DFT results

compound, case, method, remark, energy of the final state relative to the neutral passivated site alone and a hole at the valence edge of Si0.75Ge0.25 [eV]
threefold-coordinated Si with a dangling bond and three Si neighbours near the interface of SiO₂ with Si₀.₇₅Ge₀.₂₅(001) pseudomorphically strained to Si, "0.8 Å into the Si0.75Ge0.25 from interface 2, total charge +1, reaction: Si-F → bare Si + F in a nearby bond", r2SCAN, one path at one site in one model; the products have a lower arrangement; not checked against measurements, 1.99